Compound	Space group	Theory	Formation energy per atom [eV atom⁻¹]
C₂Hf₃Pb	P6₃/mmc	r2SCAN	-0.88